formula & symmetry & case & theory & remark & result \\
\hline
tetragonal NbCo9Al2 & P4/mmm, no. 123 & neutral interstitial N atom, 48-atom cell, from the pure elements & GGA-PBEsol & - & ΔEf -1.5 eV \\
orthorhombic MgCu2O3 & Pmmn, no. 59 & - & BEEF-vdW & doubtful: it includes the strain energy of another functional's geometry & formation energy from the elements -1.3 eV per atom \\
monoclinic AuBiOSe & P21, no. 4 & Te replacing Se (site 1 of 2), 1 in 8 & HSE & - & calculated largest Eg near the Fermi energy 1.278 eV; calculated highest occupied to lowest unoccupied eigenvalue gap 1.278 eV \\
tetragonal Mg2Au3Bi & P4/mmm, no. 123 & As replacing Bi, 1 in 4 & r²SCAN+SOC & - & density of states within about 0.4 eV of the Fermi energy 0.366 states/eV per atom \\
trigonal GeBiTe3 & P-31m, no. 162 & nanosheet, 3 layers & PET-MAD-S 1.6+D3(BJ) (machine-learned potential) & - & cleaving energy 0.3 J m-2 \\
tetragonal ZnGa2SnN4 & I-4, no. 82 & neutral Sn-on-Zn antisite defect, 40-atom cell, from the pure elements & LDA & doubtful: it includes the strain energy of another functional's geometry & ΔEf 3.0 eV \\
monoclinic Ga6NP3As2 & Pm, no. 6 & neutral As vacancy (site 1 of 2), 24-atom cell, from the pure elements & GGA-PBEsol & - & ΔEf 2.5 eV \\
tetragonal Pd4Te & P-421c, no. 114 & - & vdW-DF2 & doubtful: it includes the strain energy of another functional's geometry & formation energy from the elements 0.0 eV per atom \\
Au3Al2 & Pnma & (100) surface, 17.9 Å film & HSEsol & - & work function Φ 4.4 eV \\
tetragonal ordered In0.4Al0.6P & I-4m2, no. 119 & Sn replacing P (next to 4 In), 1 in 25 & r²SCAN & - & substitutional energy 2.4 eV \\
monoclinic Sr2CaI6 & C2/m, no. 12 & nanosheet, 1 layer & HISS & - & ionization energy 7.9 eV \\
hexagonal VS & P-6m2, no. 187 & Ti replacing vanadium, 1 in 18 & LDA & doubtful: it includes the strain energy of another functional's geometry & substitutional energy -1.0 eV \\
Hf6CoSe2 & P31m & - & rev-vdW-DF2 & - & density of states within about 0.4 eV of the Fermi energy 0.615 states/eV per atom \\
trigonal Sr2CN2F2 (11-20) & P-3m1, no. 164 & 6.0 Å film & optB88-vdW & - & ionization energy 4.0 eV \\
cubic SrFeO3 & - & Ge replacing Fe, 12.5% Ge & LDA & - & density of states within about 0.4 eV of the Fermi energy 0.273 states/eV per atom; electron spin polarization in an energy window around EF -26.30 %; net spin magnetic moment per cell 24.46 μ_B; largest atomic spin magnetic moment 2.935 μ_B \\
monoclinic AcCN2F & P21/m, no. 11 & neutral F vacancy, 40-atom cell & HSEsol & - & calculated largest Eg near the Fermi energy 3.139 eV; calculated highest occupied to lowest unoccupied eigenvalue gap 1.293 eV; net spin magnetic moment per cell 1 μ_B; largest atomic spin magnetic moment 0.083 μ_B \\